CoLaCaO4 (space group I4mm) / r2SCAN+U / average QTAIM atomic volume of Ca 11.7 Å^3 / average QTAIM atomic volume of La 17.3 Å^3 / average QTAIM atomic volume of Co 6.9 Å^3 / average QTAIM atomic volume of O 12.2 Å^3
SnCr2Na2S6 (space group C2/m) / DFT (r2SCAN) / Cr spin moment magnitude (with SOC) 2.76 μ_B
RhFe3Sc2 (space group P63/mmc) / DFT (r2SCAN) / μ_0M_s 0.82 T / spin polarization P at the Fermi energy -13 %
HgCaI4 (space group P2/m) / r2SCAN + spin-orbit coupling / spin splitting of the valence band 0.00 meV / α (VB spin splitting) 0.00 eV Å / conduction-band spin splitting 0.00 meV / conduction band spin splitting parameter α_c 0.00 eV Å
SnAl2Ir2RhY3 (space group Amm2) / DFT (r2SCAN) / CIELAB lightness L* 75 / redness (a*) -1 / CIELAB b* -5 / C* 5
Zn3Ti2Zr3 (space group Immm) / DFT (r2SCAN) / μ_0M_s 0.11 T / spin polarization P at the Fermi energy 20 %
GaRuNi2Sc4 (space group R-3m) / DFT (r2SCAN) / heat of formation -0.56 eV atom⁻¹
Y2CO (space group R-3m) / DFT (r2SCAN) / reflectance at 450 nm 27 % / reflectance at 550 nm 29 % / reflectance at 633 nm 29 % / reflectance at 650 nm 29 %
CoTeSe (space group P213) / DFT (r2SCAN) / zz component of the Se electric-field-gradient tensor in its principal axis system 23.4 ×10²¹ V/m² / asymmetry parameter of the electric field gradient at Se 0.00
IrSF (space group R3m) / r2SCAN+rVV10 / E_coh (SOC) 4.56 eV atom⁻¹
K2UNp2Se6 (space group C2/m), 237Np Mössbauer spectrum / r2SCAN+rVV10 / Np Mössbauer isomer shift with respect to NpAl2 21 mm/s
Sr6Te3Se2S (space group C2/m) / r2SCAN+rVV10 / average QTAIM atomic volume of Sr 20.0 Å^3 / average QTAIM atomic volume of Te 50.5 Å^3 / average QTAIM atomic volume of Se 42.7 Å^3 / average QTAIM atomic volume of S 39.3 Å^3
LaNi9Si4 (space group I4/mcm) / DFT (r2SCAN) / worst-axis resistivity scaling figure of merit ρ_0 × λ 18.8 ×10⁻¹⁶ Ω m²
MnAg2GeS4 (space group I-42m) / DFT (r2SCAN) / mean atomic spin moment of manganese including its induced spin density 5 μ_B
PdS2O8 (space group C2/m) / r2SCAN+rVV10 shifted to the HSE06 gap / zero-frequency electronic refractive index 2.13 / ε_inf 4.52 / n at 589 nm 2.31 / birefringence in the long-wavelength limit 0.643 / birefringence at 589 nm 0.909 / Abbe number (ν_d) 6.8
Pt5Mg2Ge (space group Pbam) / DFT (r2SCAN) / bare Drude plasma energy 2.69 eV / smallest eigenvalue of the unscreened plasma frequency tensor 2.54 eV / lowest bulk plasmon energy 19.39 eV / localized surface plasmon resonance quality factor −ε_1/ε_2 at 633 nm 0.27 / solar absorptivity of the opaque material 36 % / visible light transmission (VLT) through a 10 nm film 15 %